| crystal | symmetry | case | theory | surface energy [J/m²] |
|---|---|---|---|---|
| Ir$_{7}$Rh$_{3}$ | C2/m | (100) surface plane, 13.5 Å thick film | MACE-MPA-0 (machine-learned potential) | 2.76 |